Simulation summary

Task: estimate the LAK on r²SCAN geometries result for MgZnO2 in space group Pmc2₁ doped to 2.6×10²¹ cm⁻³ with Hf on the Mg sublattice (12.5% of sites) (ordered alloy, periodic array of neutral dopants, at the undoped r2SCAN lattice, site symmetry m, no spin-orbit coupling) (remark: not checked against measurements; the host is distorted throughout the cell).
Answer: mean energy of the Hf d level in the conduction band relative to the VBM 6.65 eV, lower edge of the Hf d level in the conduction band relative to the VBM 5.42 eV, upper edge of the hafnium d resonance in the conduction band with respect to the valence-band maximum 9.70 eV, Hf d-level filling in the conduction band 0.0 % and Hf weight (Hf d level in CB) 42 %